DFT results

| Compound | Space group | Method | Result |
|---|---|---|---|
| BaSr8CaSi4Se8 | P21/m | HSE06 hybrid DFT | calculated least direct gap 1.66 eV; calculated band gap with spin-orbit coupling 1.61 eV |
| PbCrO4 | No. 141 | r2SCAN meta-GGA | net magnetic moment 0.0 μB per atom |
| K7CuSi8 | No. 205 | r2SCAN meta-GGA | net magnetic moment 0.0 μB per atom |
| Mn2FeH6 | Fm-3m | r2SCAN meta-GGA | formation energy -0.1 eV per atom |